First-principles data

Q: What does rev-vdW-DF2 give for the band of the umbrella of CH3 bonded to Al (2 modes per cell) at the reacting site before the step O-H* + O-AlMe2* → (O)2AlMe* + CH4 (earlier: AlMe3 monomer binds at O-H and loses Me as CH4) on amorphous InGaZnO4 with 6.9 OH/nm² (cell area 1.2 nm²) (remark: such values missed their lab check in r2SCAN+rVV10; one small patch, and a learned potential made the glass)?
A: The intensity-weighted mean harmonic frequency is 1164 1/cm.

Q: What does rev-vdW-DF2 give for the band of the Si-O stretch of OH bonded to Si (one mode per cell) at the reacting site after the step O-HfCl3* + MeOH → O-HfCl2(OMe)* + HCl (earlier: HfCl4 binds at O-H and loses Cl as HCl) on α-cristobalite SiO2(101) with a single-silanol density of 4.9 nm⁻² (cell area 1.6 nm²) (remark: such values missed their lab check in r2SCAN+rVV10; the product may have lower forms)?
A: The harmonic frequency ω is 924 1/cm.

Task: estimate the GGA-PBEsol result for the band of the antisymmetric Ge-H stretch of GeH3 bonded to Si (one mode per cell) at the reacting site after the step Ge2H6(g) → GeH3* + GeH3* (at two bonded surface atoms (bare Si and bare Ge)) on otherwise H-covered Si(110) (1.3 nm² cell) (remark: the product may have lower forms).
Answer: harmonic frequency ω 2067 1/cm

Q: What does r2SCAN+rVV10 give for the band of the Ga-C stretch of CH3 bonded to Ga and Mo (one mode per cell) at the reacting site after the step GaMe3 → GaMe2* + Me* on pristine Mo(110) (cell area 1.1 nm²) (remark: such values missed their lab check in r2SCAN+rVV10; the product may have lower forms)?
A: The harmonic frequency ω is 451 1/cm and the harmonic freq. (deuterated, H → D) is 405 1/cm.

Q: What does RPBE at r2SCAN's lattice give for the B_Ga–Mn_Ga complex in wurtzite GaN (charge -1, C1 symmetry, local vibrational mode: the highest of 7, mainly a stretch of N-B)?
A: The harmonic frequency ω is 815 1/cm.

Task: estimate the HSE06 at r2SCAN's lattice result for the B_Si–P_Si complex in 3C-SiC (3C polytype, charge 0, Cs symmetry, local vibrational mode: the 3rd highest of 4, in a phonon gap) (remark: its lab check passed, but had no case like this).
Answer: harmonic frequency ω 713 1/cm

Task: estimate the GGA-PBEsol result for the band of the Si-N stretch of NH2 bonded to Si (2 modes per cell) at the reacting site after the step N-H* + Hf(NMe2)4 → N-Hf(NMe2)3* + HNMe2 on amorphous Si3N4 at surface coverages of 4.3 nm⁻² for NH2 and 4.3 nm⁻² for NH (cell area 1.2 nm²) (remark: such values missed their lab check in r2SCAN+rVV10; one small patch, and a learned potential made the glass; the product may have lower forms).
Answer: intensity-weighted mean harmonic frequency 801 1/cm

Task: estimate the r2SCAN+rVV10 result for the band of the torsion of OH bonded to Hf (one mode per cell) at the reacting site before the step O-H* + O-Hf(OH)3* → (O)2Hf(OH)2* + H2O (earlier: HfCl4 binds at O-H and loses Cl as HCl, then H2O replaces the grafted group's Cl with OH, releasing HCl (three times)) on hydroxylated α-Al2O3(0001), with 15.3 bridging OH per nm² (1.4 nm² cell) (remark: such values missed their lab check in r2SCAN+rVV10; less sure, as it couples to atoms that were held).
Answer: harmonic frequency ω 330 1/cm and harmonic freq. (deuterated, H → D) 256 1/cm